formula, case, theory, remark, transition level ε(+1/+3) measured from the VBM [eV], transition level ε(0/+1) measured from the VBM [eV]
an extra Mo atom in amorphous Ge2As3Se5, mean over cells' lowest sites, HSE06 on r2SCAN geometries, not checked against measurements; a learned potential made the glass; the guest binds to a flaw of the glass in some cells, 0.38, 0.44